Within WC, fluorite-type cobalt disilicide is found to have a DOS within ~0.2 eV of EF of 0.350 states/eV per atom and an average electron speed at the Fermi level of 7.370 10⁵ m/s.
Within SCAN, Nb2Si3C5 (R3m) is found to have a DOS within ~0.2 eV of EF of 0.187 states/eV per atom.